Computed values

When a defect pair of a phosphorus-for-nitrogen substitution and a boron-for-gallium substitution in wurtzite gallium nitride [P63mc, hexagonal] (charge +1, spin 1/2, about Cs symmetry, nucleus: N with 1 B at 1.57 Å and 3 Ga at 2.02 to 2.05 Å, 2.83 Å from the atom with the most spin, mean of 2 alike) is calculated with PBEsol on HSE06 geometries (remark: this charge is never the stable one), the isotropic ¹⁴N hyperfine coupling a is 7.20 MHz, the axial ¹⁴N hyperfine coupling b (A∥ = a + 2b) is 3.99 MHz, the quadrupole coupling eQVzz/h of ¹⁴N is -0.77 MHz and the net spin on the atom (in its Voronoi cell) is 0.078 electrons.